Simulation summary

Y4C7 in P21/c, interstitial C by r²SCAN -> volume that one added C atom takes up 8.4 Å³, change of the cell's net moment with one C atom added 0.00 μB
Mg3Si2 in P4/mbm, C_i defect by r²SCAN -> volume that one added C atom takes up 3.3 Å³, change of the cell's net moment with one C atom added 0.00 μB
Cu3Sn in Pmmn, C_i defect by BEEF-vdW -> volume that one added C atom takes up 17.6 Å³, change of the cell's net moment with one C atom added 0.00 μB
Mg2InSbN4 in Pmn2_1, C_i defect by r²SCAN -> volume that one added C atom takes up 15.5 Å³, change of the cell's net moment with one C atom added 0.00 μB
Hf2ZrN2 in R-3m, C_i defect by r²SCAN (remark: with one N atom pushed out of its site) -> volume that one added C atom takes up 1.9 Å³
Ni3Si4 in R-3m, C_i defect by r²SCAN -> volume that one added C atom takes up 7.3 Å³, change of the cell's net moment with one C atom added 0.00 μB
titanium orthosilicate (TiSiO4) in F-43m, C_i defect by r²SCAN -> volume that one added C atom takes up -14.6 Å³, change of the cell's net moment with one C atom added 0.00 μB